r2SCAN meta-GGA gives Ir3RhHf4 in I4/mmm, No. 139 a Hf 5d partial density of states at the Fermi level per eV per Hf atom of 0.53, a Rh 4d partial density of states at the Fermi level per eV per Rh atom of 0.72 and an Ir 5d partial density of states at the Fermi level per eV per Ir atom of 0.44.
r²SCAN+U gives CrAg3F7 in Cmmm, No. 65 an Ag 4d partial density of states at the Fermi level per eV per Ag atom of 0.98, a Cr 3d partial density of states at the Fermi level per eV per Cr atom of 0.16 and a F 2p partial density of states at the Fermi level per eV per F atom of 0.18.
r2SCAN meta-GGA gives PtNi in Pmc2_1, No. 26 a Ni 3d partial density of states at the Fermi level per eV per Ni atom of 1.17 and a Pt 5d partial density of states at the Fermi level per eV per Pt atom of 0.65.
r2SCAN meta-GGA predicts that rock-salt TbS has a Tb 5d partial density of states at the Fermi level per eV per Tb atom of 0.70 and a S 3p partial density of states at the Fermi level per eV per S atom of 0.078.
r2SCAN meta-GGA predicts that GaPt6V in P4/mmm, No. 123 has a V 3d partial density of states at the Fermi level per eV per V atom of 0.75, a Pt 5d partial density of states at the Fermi level per eV per Pt atom of 0.66, a Ga 4s partial density of states at the Fermi level per eV per Ga atom of 0.022 and a Ga 4p partial density of states at the Fermi level per eV per Ga atom of 0.11.
r2SCAN meta-GGA predicts that Ga4Yb in I4/mmm, No. 139 has an Yb 5d partial density of states at the Fermi level per eV per Yb atom of 0.14, an Yb 4f partial density of states at the Fermi level per eV per Yb atom of 0.39, a Ga 4s partial density of states at the Fermi level per eV per Ga atom of 0.047 and a Ga 4p partial density of states at the Fermi level per eV per Ga atom of 0.13.
r2SCAN meta-GGA predicts that Al9Cu2Ca3 in Immm, No. 71 has a Ca 3d partial density of states at the Fermi level per eV per Ca atom of 0.40, a Cu 3d partial density of states at the Fermi level per eV per Cu atom of 0.066 and an Al 3p partial density of states at the Fermi level per eV per Al atom of 0.25.
r²SCAN+rVV10 gives AgCuGe2Te4 in Fmm2 an Ag 4d partial density of states at the Fermi level per eV per Ag atom of 0.058, a Cu 3d partial density of states at the Fermi level per eV per Cu atom of 0.15, a Ge 4s partial density of states at the Fermi level per eV per Ge atom of 0.092, a Ge 4p partial density of states at the Fermi level per eV per Ge atom of 0.14, a Te 5s partial density of states at the Fermi level per eV per Te atom of 0.016 and a Te 5p partial density of states at the Fermi level per eV per Te atom of 0.26.
r2SCAN meta-GGA gives InCu2Mg2Sc5 in P4/mbm, No. 127 a Sc 3d partial density of states at the Fermi level per eV per Sc atom of 1.30, a Cu 3d partial density of states at the Fermi level per eV per Cu atom of 0.071, an In 5s partial density of states at the Fermi level per eV per In atom of 0.020 and an In 5p partial density of states at the Fermi level per eV per In atom of 0.43.
r2SCAN meta-GGA gives Ni6Mg2B in Fm-3m, No. 225 a Ni 3d partial density of states at the Fermi level per eV per Ni atom of 1.07 and a B 2p partial density of states at the Fermi level per eV per B atom of 0.11.
r2SCAN meta-GGA predicts that FeTb2C4 in Ibam, No. 72 has a Tb 5d partial density of states at the Fermi level per eV per Tb atom of 0.035, a Fe 3d partial density of states at the Fermi level per eV per Fe atom of 0.11 and a C 2p partial density of states at the Fermi level per eV per C atom of 0.021.
r2SCAN meta-GGA gives In6ZrSc in P4/mmm, No. 123 a Sc 3d partial density of states at the Fermi level per eV per Sc atom of 0.47, a Zr 4d partial density of states at the Fermi level per eV per Zr atom of 0.57, an In 5s partial density of states at the Fermi level per eV per In atom of 0.099 and an In 5p partial density of states at the Fermi level per eV per In atom of 0.17.